Simulation summary

| Compound | Symmetry | System | Theory | Remark | Result |
|---|---|---|---|---|---|
| Zr3GeO8 | P-43m | - | DFT-PBEsol | - | formation energy -3.1 eV per atom |
| Nb₂Au | #129 | (100) slab, slab thickness = 10.1 Å | DFT-HSE06 | - | D(E) averaged from about 0.2 eV below to about 0.2 eV above EF 0.652 states/eV per atom |
| Hf₃TiNi₂Si₄ | #38 | - | MS-B86bl | - | formation energy -0.7 eV per atom |
| SrIn₂P₂ | #166 | (11-20) slab, slab thickness = 4.1 Å | DFT-PBEsol | - | surface energy σ 0.7 J/m^2 |
| RbLaSe2 | R-3m | (11-20) surface, 13.2 Å film | HSEsol | - | electron affinity χ 2.1 eV |
| Co5Te6 | R-3 | (10-11) surface, 10.8 Å film | DFT-r2SCAN | - | electron work function 4.6 eV |
| CaMgCu | Pbcm | (100) surface, 11.4 Å film | DFT-HSE06 | doubtful | D(E) averaged from about 0.2 eV below to about 0.2 eV above EF 0.438 states/eV per atom |
| CuAg₃Al₃ | #146 | - | DFT-r2SCAN | - | D(E) averaged from about 0.4 eV below to about 0.4 eV above EF 0.279 states/eV per atom; G_VRH 33.43 GPa; Young's modulus (Voigt–Reuss–Hill average) 90.93 GPa; elastic tensor component C11 153.9 GPa; elastic tensor component C12 91.58 GPa; elastic tensor component C13 74.75 GPa |
| Ca₃Zn | #63 | - | TM | - | D(E) averaged from about 0.4 eV below to about 0.4 eV above EF 1.058 states/eV per atom |
| Ti₂MoGe₆ | #21 | - | DFT-r2SCAN | - | D(E) averaged from about 0.4 eV below to about 0.4 eV above EF 0.341 states/eV per atom |
| Mg₂YCu₂Ge₂ | #166 | substitutional Sn impurity at the Ge site (Sn_Ge), on 1 of 8 sublattice sites | DFT-r2SCAN | - | unit cell dimension a 4.250 Å; unit cell dimension c 24.38 Å; average of the 3 shortest interatomic distances from the doping site 2.550 Å; ΔV/V (per-atom volumes) 1.997 % |
| BiF2Cl | Cmcm | (001) surface, 14.3 Å film | HSEsol | - | calculated band gap 4.4 eV |